According to r²SCAN on HSE06 geometries, nickel incorporated on the titanium sublattice ($\mathrm{Ni_{Ti}}$) in anatase titanium(IV) oxide [I4$_1$/amd, No. 141] (charge -2, spin 1, about D2d symmetry, nucleus: Ti with 6 O at 1.86 to 2.03 Å, 2.99 Å from the atom with the most spin, mean of 4 alike) (remark: hardly checked against measurements for such a metal; in a test radical the isotropic part was over 25% off the all-electron value) has an isotropic HFCC of titanium-47 of 0.47 MHz and an axial component of the ⁴⁷Ti hyperfine tensor, (A∥ − a$_{iso}$)/2 of -0.17 MHz.